DFT results

formula  space group  case  functional  remark  result  expt.
monoclinic C6MoSi2Ti3  C2, No. 5  -  PET-OMAD-S (machine-learned potential)  -  enthalpy of formation 0.0 eV/atom  -
trigonal Cd6S3Se2Te  P31m, No. 157  -  revPBE  -  hole eff. mass (directional harmonic avg.) 0.239 m0  -
monoclinic Cd4SSe2Te  Pm, No. 6  neutral Cd self-interstitial, (001) biaxial strain ε = -1% (indexed on the ordered crystal's axes), 32 atoms per cell, elemental reference states  PET-OMAD-S (machine-learned potential)  -  formation energy E_f 1.6 eV  -
orthorhombic MgPb(100) slab  Pmma, No. 51  thickness t = 16.0 Å  PBE  -  work function φ 3.8 eV  -
monoclinic PtSe4Sn  C2/m, No. 12  nanosheet, 2 layers thick  HSE06  -  VBM depth below vacuum 6.0 eV  -
rock-salt BaSe(001) slab  Fm-3m, No. 225  thickness t = 6.6 Å  PBEsol  -  VBM depth below vacuum 4.2 eV  BaSe (cubic, Fm-3m): ionisation energy 4.7 eV (298 K, photoelectric threshold)
tetragonal AsMnW(100) slab  P4/nmm, No. 129  thickness t = 3.8 Å  MACE-MPA-0 (machine-learned potential)  -  surface energy γ 1.2 J m⁻²  -
ZnAl3C3  R3m  (11-20) surface, 8.4 Å film  r2SCAN  doubtful: it includes the strain energy of another functional's geometry  surface energy γ 1.9 J m⁻²  -
InN  -  neutral In vacancy defect, 36-site supercell  WC  -  net spin magnetisation per cell 2.937 μB; largest local spin magnetic moment μ_spin 0.669 μB  -
In2GaSb3  Pm  -  r2SCAN  -  enthalpy of formation -0.2 eV/atom  -
beta-N4Si3  P63/m, No. 176  -  PBE0@PBE  -  theoretical min. direct gap 6.745 eV  N4Si3 (c (cubic), Fd-3m): band gap 4.8 eV
tetragonal Ag2Al9Cu  P4/mmm, No. 123  neutral B at an interstitial site, 24-site supercell  r2SCAN  -  maximum displacement of a host atom from its unrelaxed position 0.122 Å  -
monoclinic AlGaInN3(001) slab  P21, No. 4  thickness t = 14.7 Å  PBEsol  -  surface energy γ 2.0 J m⁻²  -
pyrite-type PtSb2(001) slab  Pa-3, No. 205  thickness t = 6.5 Å  PBEsol  -  electron affinity (EA) 4.5 eV  -
monoclinic GeSe4Sn  P2/m, No. 10  nanosheet, 2 layers thick  PBE+D3(BJ)  -  VBM depth below vacuum 5.9 eV  -
CeCu2Ge2  I4/mmm  (100) surface, 4.2 Å film  PBE  -  mean NN distance 2.556 Å; min. internuclear distance 2.435 Å  -